Compound  Space group  Case  Functional  Remark  Formation enthalpy [eV]
ScPtZn  P31m  neutral C interstitial, 27-atom cell, from the pure elements  r²SCAN+D3(BJ)  -  1.55
ordered Sn₀.₀₆₂₅Ge₀.₈₇₅Si₀.₀₆₂₅  R3m, no. 160  neutral copper interstitial (Cuᵢ), 48 atoms per supercell, pure elements as reference  WC  doubtful: it includes the strain energy of another functional's geometry  1.82